Q: What does r2SCAN with independent particles and G0W0's gap give for Mg<sub>5</sub>Ca<sub>3</sub>LiP<sub>5</sub>S in #156?
A: The Abbe number is 13.4, the spread of the onset of absorption between polarisations is 0.10 eV, the electronic permittivity by independent particles is 5.93 and the limiting solar efficiency of a film 500 nm thick is 0.4 %.

Q: What does r²SCAN give for the (11-26) surface of Sc2HfB6 in P6/mmm?
A: The surface energy is 2.93 J/m2.

Task: estimate the strained cells' levels (r2SCAN, without spin-orbit coupling) result for Ba2Te4Th in Pbam (temperature: 900, bands: hse06, carriers: electrons, doping: 19).
Answer: electrons' deformation potential 2.6 eV

Q: What does r²SCAN give for IrThSb in #216 (temperature: 300)?
A: The lattice thermal conductivity along c at 300 K by the Boltzmann equation in r2SCAN is 1.71 W/(m K).